DFT results

* a-InGaO (In:Ga = 1:1), O atom (bonded to 1 In and 2 Ga; 2.68 Å from the defect) at an O vacancy holding one H (charge -1; as H on metal; the missing O was bonded to 1 In and 3 Ga; nearest metals In at 1.5 Å, Ga at 1.7 Å, Ga at 2.1 Å, Ga at 2.7 Å and Ga at 3.0 Å): r²SCAN (remark: not checked against measurements; a learned potential made the glass; metals trap two of the electrons, and in HSE06 such forms are almost never as stable as charge +1; includes a lasting rearrangement of the glass; without the cell's charged background, about 0.2 eV higher per unit of positive charge; with the core hole its sign may differ) O 1s binding energy shift in the initial-state approximation, relative to the O mean in the pristine film 0.29 eV, O 1s BE shift (initial state only, same atom, defective minus pristine) -0.02 eV
* otherwise hydrogen-covered silicon (111) face, band of the Si-H stretch of SiH bonded to three Si (one mode per cell) at the reacting site after the step SiH2Cl2(g) → SiH2Cl* + Cl* (at two neighbouring top atoms (bare Si and bare Si)), 1.2 nm² supercell: PBEsol (remark: the product may have lower forms) ν̃_harm 2110 1/cm
* Hf at the coincidence interface of Ru(0001) with β-Si3N4(0001), one solute atom per 1.58 nm², matched at 25:3 surface cells, rotated by 30°, Si3N4 strained by 2.6% and 2.6%: r²SCAN (remark: this method missed its lab check; an idealized interface, with no sites tried inside the Si3N4; the fracture surfaces are metastable) change in Griffith work of interfacial separation per solute atom (Rice-Wang, negative if embrittling), solute on the ruthenium fracture surface 0.62 eV, change in ideal work of separation per area, solute remaining on the Ru surface 0.06 J m-2
* monoclinic hafnium oxide, (V_O–V_Hf) defect complex, O site type: 3 × Hf at mean 2.08 Å, spin polarization 2 μB at q = +2 and 1 μB at q = +1: r²SCAN (remark: one charge would lose its carrier to a band; the host also self-traps holes; such energies were too low in their lab check) vertical photoionization energy for hole emission from charge state +2 1.19 eV
* elementary step CH₃CH₂OH* → CH₃CHOH* + H* on Mo(110) precovered with 2.3 cyclopentadienyl groups per nm², 1.75 nm² surface supercell: harmonic transition-state theory on r2SCAN+rVV10//rev-vdW-DF2 (remark: the same calculation in rev-vdW-DF2 missed its lab check on clean surfaces' barriers) log10 k_f(200 °C) in s⁻¹ 4.8, log10 k_f(300 °C) in s⁻¹ 6.0, log10 k_f(400 °C) in s⁻¹ 7.0, log10 of the backward rate constant in site⁻¹ s⁻¹ at 300 °C and unit coverages 0.6
* rutile-structured SnO₂(110) after surface fluorination to 9.3 F/nm², ligand transfer F* + Si(CH3)4 → CH3* + SiF(CH3)3, which hands CH3 to a top Sn atom (originally bonded to 5 O and 1 F), surface unit cell of 1.29 nm²: rev-vdW-DF2//r2SCAN+rVV10 (remark: not checked against measurements; sensitive to the slab's thickness; the product has a lower form) energy of the separated products relative to the separated reactants 0.50 eV, energy change on desorption of the gaseous product 1.21 eV
* bare (101̄0)-oriented β-Si₃N₄ surface, O atom (bonded to H and C, and to Si of the surface) of intact adsorbed MeOH, adsorbed at a surface density of 0.76 × 10¹⁴ per cm²: r2SCAN on r2SCAN+rVV10 geometries ground-state partial charge on O from Bader analysis -1.38 e, Bader charge of O with the core hole (hole charge included) -0.85 e, gain in QTAIM electron population of the adsorbate due to the core hole (exaggerates the charge transfer) 0.17
* intermediate of the gas-phase ligand exchange ScCp2Cl + AlH3 → ScHCpCl + AlH2Cp, singlet state, old and new bonds both present: PBE0-D3(BJ)//ωB97X-D3(BJ) (remark: not checked against measurements) ΔH(298 K) relative to separated reactants -84.1 kJ mol⁻¹
* otherwise hydrogen-terminated Ge(001) 2x1 surface, reaction Si2Cl6(g) → SiCl3* + SiCl3* (dissociative adsorption) at the two atoms of one dimer (bare Ge and bare Ge), surface cell area 2.56 nm²: transition-state theory on RPBE//r2SCAN+rVV10 (remark: r2SCAN+rVV10 missed its lab check on barriers; a higher saddle may lie on the way; a lower path may exist; other bonds change too; this method's largest rise lies between other states) decadic logarithm of the rate per available site in 1/s, from the gas phase over the barrier, at 1 Torr and 300 °C -14.6, decadic logarithm of the rate per available site in 1/s, from the gas phase over the barrier, at 1 Torr and 400 °C -12.4, decadic logarithm of the rate per available site in 1/s, from the gas phase over the barrier, at 1 Torr and 500 °C -10.7
* TiN(111) covered by 2/3 ML O + 1/3 ML OH, both on the N sites that continue the bulk lattice, N atom (in C11H24HfN3, which has no bond to the surface; bonded to 2 C and Hf; one of 2 alike) of reacted HfCp(NMe2)3 (turned into C11H24HfN3 (with H from the slab, with no bond to the surface)), adsorbed at a surface density of 0.62 × 10¹⁴ per cm²: PBEsol ΔSCF on r2SCAN+rVV10 geometries (remark: not checked against measurements; an idealized termination; other products may be lower; the hole is probably overscreened in this small cell; a charge-transfer final state, so the main line may lie higher) core-level N 1s binding-energy shift (relative to N bonded to 2 C and Hf in gaseous HfCp(NMe2)3, a mean over 3 such atoms, after adding the adsorbate-free surface's work function) 0.26 eV
* HZO (HfZrO₄) (space group Pc), (Mg_Hf–La_Hf) defect complex, polar orthorhombic phase, Hf and Zr in alternate (001) planes, charge 0, spin 1/2, about C1 symmetry, nucleus: Mg with 6 O at 2.00 to 2.27 Å, part of the defect, 3.09 Å from the atom with the most spin: HSE06 (remark: a lower, rearranged state exists) ²⁵Mg nuclear quadrupole coupling constant 9.44 MHz, electric field gradient asymmetry parameter 0.28, ∫(ρ↑ − ρ↓) dV over the atom's Voronoi cell 0.001 electrons
* hexagonal La2O3 (space group P-3m1), F on O's site next to Hf on La's site, in its lowest form at each charge: r²SCAN (remark: not checked against measurements) charge-state transition level (+/2+) referenced to the VBM 3.89 eV, pressure dependence of the (+2/+1) level above E_V, d(E_T − E_V)/dP 20 meV/GPa, pressure coefficient of E_C − ε(+2/+1) -18 meV/GPa